Computed values

Crystal	System	Functional	Remark	Result
Si(001)-(2×1)-H surface with the in-plane lattice strained −3.0% from its unstrained value	reaction H* + H* → H2(g) (recombinative desorption) at neighbouring atoms of two dimers in one row (Si-H and Si-H), 2.22 nm² supercell	ωB97M-V//r2SCAN+rVV10	not checked against measurements	reaction energy to the separated products 2.76 eV; ΔE$_{r}$ to the adsorbed product state, prior to desorption 2.71 eV; E$_{des}$ of the gaseous product 0.05 eV
SiH$_{2}$I on Si-terminated tetragonal MoSi$_{2}$(112) in the presence of preadsorbed molybdenum (19.4 × 10¹⁴ atoms/cm²)	supercell area of 1.24 nm²	RPBE//rev-vdW-DF2	the same calculation in rev-vdW-DF2 missed its lab check on clean surfaces; the surface itself rearranges; an adsorbed state may be short-lived	formation energy relative to SiH$_{4}$(g), HI(g) and H$_{2}$(g) -2.75 eV; coverage-induced change in adsorption energy from the clean surface (positive if weaker) -1.62 eV
Gd,Ge-codoped polar orthorhombic (Pca2_1) Hf$_{0.5}$Zr$_{0.5}$O$_{2}$ with Gd on 12.5% and Ge on 6.25% of the cation sites and compensating vacancies on 3.12% of the O sites	fully relaxed, single Hf$_{13}$Zr$_{13}$Gd$_{4}$Ge$_{2}$O$_{62}$ SQS	HSE06 on r2SCAN+rVV10 geometries	not checked against measurements; 4f levels left out	calculated electronic band gap (counting any defect levels) 5.2 eV
(0001) surface of GaN, hydrogen-terminated away from the reaction site	reaction CH3* + H* → CH4(g) (recombinative desorption) at two neighbouring top atoms (Al-CH3 and Ga-H), H coverage of 3/4 monolayer, surface supercell of 1.05 nm²	transition-state theory on HSE06-D3(BJ)//r2SCAN+rVV10	r2SCAN+rVV10 missed its lab check on barriers	decadic logarithm of the kinetic constant for passing over the barrier, k in s⁻¹, at 700 °C 1.2; decadic logarithm of the kinetic constant for passing over the barrier, k in s⁻¹, at 900 °C 3.2; decadic logarithm of the kinetic constant for passing over the barrier, k in s⁻¹, at 1100 °C 4.6
CCHCHCC on a ScSi(010) surface terminated by both Sc and Si atoms (indexed with c < a < b)	-	rev-vdW-DF2	-	sum of net atomic Bader charges over the adsorbate -3.59 e; ΔΦ (after minus before adsorption) at one adsorbate per 1.16 nm² 0.51 eV; highest-frequency harmonic mode of the adsorbate 2938 cm⁻¹
interstitial F in amorphous InGaZnO$_{4}$ (cooling rate of 270 × 10¹² K/s)	fluoride when the charge is -1, F bridging In, In and Zn at 2.17, 2.17 and 2.27 Å respectively, Fermi level at the CB minimum, μ_F taken from ½F$_{2}$	DD-PBE0	a learned potential made the glass; not checked against measurements; one site in one model	energy of formation for charge state -1 -3.64 eV
amorphous In-Ga-Zn-O (In:Ga:Zn = 1:1:2)	Zn atom (bonded to 4 O; 3.79 Å from the defect) at an O vacancy holding one H (charge +1; as H on metal; the missing O was bonded to 1 In, 1 Ga and 2 Zn; nearest metals Zn at 1.9 Å, Ga at 1.9 Å, In at 2.2 Å, Zn at 2.4 Å and In at 3.4 Å)	r2SCAN meta-GGA	not checked against measurements; a learned potential made the glass; without the cell's charged background, about 0.2 eV higher per unit of positive charge; with the core hole its sign may differ	initial-state contribution to the Zn 1s binding energy shift from the average over Zn atoms in the defect-free film 0.29 eV; initial-state Zn 1s core-level shift (CLS) from the same atom's binding energy in the pristine structure 0.06 eV
Mo(110), with half a layer of O in threefold hollows (2×1)	O atom (in CH3O3S; bonded to S; accepting an H bond from O) of reacted MeSO3H (split into CH3O3S (on Mo) and H (on O)), coverage 0.89 per nm²	RPBE ΔSCF on r2SCAN+rVV10 geometries	its lab check passed, but had no case like this; other products may be lower	O 1s core-level binding energy (CLBE, Fermi-level reference, aligned to one measured peak) 532.41 eV